[PBEsol] Zn4Se2TeS (space group Pmm2, No. 25): total-energy difference E − E(ordered I-42m) = 4.291 meV/atom
[PBEsol0] Cu8O3S (space group P-42m, No. 111): theoretical direct gap E_g,dir = 2.726 eV
[MS2] Ti2TaHfSi4 (space group Pmmm, No. 47): electronic density of states near the Fermi level (within about 0.2 eV) = 0.529 states/eV per atom
[PBEsol] Si2COS (space group Cc), -0.8% uniaxial strain along [010]: theoretical band-gap energy = 2.65 eV
[r2SCAN] TiWO4 (space group Pmn2_1, No. 31), at a pressure of 2 GPa: electronic density of states near the Fermi level (within about 0.4 eV) = 0.403 states/eV per atom
[SevenNet-0 (machine-learned potential)] WTe2, 2D sheet, biaxial in-plane strain ε = +1%: ΔE vs. the undeformed cell = 1.423 meV/atom, mean in-plane 2D stress (positive = tensile) = 0.588 N/m
[PBEsol] chalcopyrite InAgSe2, +2% isotropic strain within the (001) plane: cell length a = 6.183 Å, cell parameter along the c axis = 11.52 Å, crystallographic density D_x = 5.741 g/cm^3, mean nearest-neighbour distance = 2.616 Å, smallest first-neighbour distance of silver = 2.621 Å, first-shell Ag bond distance (max.) = 2.621 Å [measured: unstrained InAgSe2 (chalcopyrite, I-42d): a = 6.102, c = 11.69 Å (298 K), density 5.81 g/cm³ (X-ray)]
[r2SCAN] Rb2TaNbO6 (space group Pm): directionally averaged hole effective mass (harmonic mean) = 1.661 m0
[LDA] Mo2W3Ta (space group Cm, No. 8), -2% strain applied along the [010] axis: volume = 15.5 Å³/atom
[PBE] ordered InTe0.5Se0.5, 2D sheet: theoretical direct gap E_g,dir = 1.222 eV
[PBEsol] Pb2TiSnO6 (space group P4mm), +1.2% biaxial strain in the (110) plane: cell length a = 4.000 Å, cell parameter along the c axis = 8.272 Å, crystallographic density D_x = 8.497 g/cm^3, mean nearest-neighbour distance = 2.080 Å, smallest first-neighbour distance of lead = 2.533 Å, first-shell Pb bond distance (max.) = 3.080 Å
[MACE-MPA-0+D3(BJ) (machine-learned potential)] YKS2 (space group R-3m, No. 166): elastic tensor component C44 = 31.08 GPa, Poisson's ratio (Voigt–Reuss–Hill average) = 0.232, longitudinal sound speed in the polycrystalline material = 5.226 km s⁻¹, shear sound speed (polycrystalline) = 3.086 km s⁻¹, Debye temperature from elastic constants = 347.2 K